Simulation summary

monoclinic HfO2 (space group P21/c), P on O's site, on the O site with 3 Hf neighbours at a mean 2.08 Å, net spin 1 μB at charge +2 and 0 μB at charge +1, in a metastable form at charge +1
functional: r²SCAN
remark: it has rearranged away from the named sites; one charge is never the lowest (negative U); such values missed their lab check
relaxation energy in charge state +2, from the equilibrium geometry of charge state +1: 0.91 eV
dimensionless Huang–Rhys coupling constant S for the defect relaxing in charge state +2 from its charge +1 geometry: 23
effective vibrational quantum ħΩ at charge +2 along the generalized coordinate Q between charge states +2 and +1: 31 meV
relaxation energy in charge state +1, from the equilibrium geometry of charge state +2: 0.93 eV
dimensionless Huang–Rhys coupling constant S for the defect relaxing in charge state +1 from its charge +2 geometry: 24
effective vibrational quantum ħΩ at charge +1 along the generalized coordinate Q between charge states +2 and +1: 32 meV

InGaZnO4 (space group P2/m), Mg on Zn's site next to interstitial O, Ga and Zn ordered in rows, charge +1, spin 1/2, about Cs symmetry, nucleus: O with 1 O at 1.33 Å, 1 Mg at 2.12 Å and 1 In at 2.23 Å, part of the defect and with the most spin, mean of 2 alike
functional: DD-PBE0 on HSE06 geometries
¹⁷O Fermi contact term: -40.0 MHz
¹⁷O anisotropic HFCC A$_{aniso}$ (A∥ = A$_{iso}$ + 2A_aniso): -83.6 MHz
N↑ − N↓ in the atom's Voronoi cell: 0.463 electrons

β-Ga$_2$O$_3$ (space group C2/m, #12), Mn incorporated on the Ga sublattice (MnGa), ground-state configuration in each charge state
functional: DD-r2SCAN
remark: the supercell may bias an open shell's anisotropy; not checked against measurements
lowest principal value of the defect elastic dipole, q = -1, Fermi energy at the valence-band maximum (expansion positive): 7.3 eV
second-largest principal value of the elastic dipole tensor P$_{ij}$ at q = -1 with the Fermi level at the valence band edge (positive sign for expansion): 8.6 eV
largest elastic dipole eigenvalue at charge -1, Fermi energy at the valence-band maximum (positive if the lattice expands): 10.6 eV

a-Al$_2$O$_3$ (7.2 OH/nm²), HfCl4 adsorbed on a full inhibitor layer of ethanol (bound by EtOH + OH* → C2H5O* + H2O; 5.4 per nm²), 1.11 nm² surface unit cell, gas-phase pressure of 10 Pa
functional: transition-state theory on optB88-vdW//r2SCAN+rVV10
remark: not checked against measurements; one patch of a glass that a learned potential made; the slab has a lower form; with estimated vibrations
log10 of the equilibrium fractional coverage by the intact molecule at 250 °C, ignoring reactions: -4.4

Mg–Sc pair (neutral atoms, isolated), different orbitals for different spins, lowest state found
functional: scalar-relativistic r2SCAN
⟨S**2⟩ at r = 0.15 Å: 3.75
⟨S**2⟩ at r = 0.2 Å: 0.75
⟨S**2⟩ at r = 0.25 Å: 0.75
⟨S**2⟩ at r = 0.3 Å: 0.75
⟨S**2⟩ at r = 0.35 Å: 0.75
⟨S**2⟩ at r = 0.4 Å: 0.76

HfO$_4$Zr (space group Pc, #7), Mg–N complex (MgHf–NO), ordered alloy, lowest-energy configuration for each charge state
functional: DD-r2SCAN
remark: the supercell may bias an open shell's anisotropy; not checked against measurements
lowest principal value of the defect elastic dipole, q = +2, Fermi energy at the valence-band maximum (expansion positive): -2.2 eV
second-largest principal value of the elastic dipole tensor P$_{ij}$ at q = +2 with the Fermi level at the valence band edge (positive sign for expansion): 4.5 eV
largest elastic dipole eigenvalue at charge +2, Fermi energy at the valence-band maximum (positive if the lattice expands): 11.4 eV

4H-SiC (space group P63mc), Mn on Si's site, in its lowest form at each charge
functional: HSE
remark: not checked against measurements
Ω$_{rel}$ at q = 0: 3.2 Å^3
slope of the defect formation energy versus biaxial strain in the (001) plane (tensile positive) for charge state 0: -17 meV/%
∂E$_{form}$/∂ε for [100] uniaxial loading with free lateral relaxation, tensile strain positive, charge 0: -7 meV/%

α-quartz O$_2$Si (space group P3$_2$21, #154), Hf–O complex (Hf$_{Si}$–O$_{i}$), charge -1, spin 1/2, about C1 symmetry, nucleus: O with 2 Si at 1.59 to 1.61 Å, 2.61 Å from the atom with the most spin
functional: PBEsol on HSE06 geometries
¹⁷O Fermi contact term: -12.9 MHz
¹⁷O anisotropic HFCC A$_{aniso}$ (A∥ = A$_{iso}$ + 2A_aniso): -3.62 MHz
e²qQ/h for ¹⁷O: -5.38 MHz
N↑ − N↓ in the atom's Voronoi cell: 0.022 electrons